Crystal	Symmetry	Theory	Main EELS peak energy (TDDFT) [eV]
Mo2BC	No. 63	time-dependent r2SCAN	26.7
IrZrSi	No. 62	time-dependent r2SCAN	21.2
cubic perovskite MgCsCl3	-	time-dependent r2SCAN	22.5
IrFe	No. 221	time-dependent r2SCAN	29.7
α-AlCuCl4	-	time-dependent LDA	20.3
YbHCl	No. 129	time-dependent LDA	18.7
Na3SrAu	Cmcm	time-dependent LDA	5.9
ReMoB2	No. 109	time-dependent LDA	27.8
Al3TcB8	No. 69	time-dependent r2SCAN	23.2
MgCs2SiCl6	No. 225	time-dependent LDA	21.3
LiMgCl3	C2/m	time-dependent LDA	19.9
LiP3S2	No. 11	time-dependent LDA	18.8
CdHSCl	No. 31	time-dependent LDA	18.8
KLiS	P4/nmm	time-dependent LDA	15.8
AcH3	No. 176	time-dependent LDA	13.1
Mg2Si	No. 62	time-dependent r2SCAN	13.6
BeRu5Mo2B2	No. 127	time-dependent r2SCAN	27.7
W3Pt	Pm-3n	time-dependent r2SCAN	26.8
Mg2NCl	No. 166	time-dependent LDA	19.1
Rb2CrCl6	I4/mmm	time-dependent LDA	23.3
PtTcB	No. 166	time-dependent LDA	29.3
Li3S	No. 176	time-dependent LDA	15.8
MoMnN2	No. 194	time-dependent LDA	26.6
Be2MgCl6	No. 5	time-dependent LDA	20.8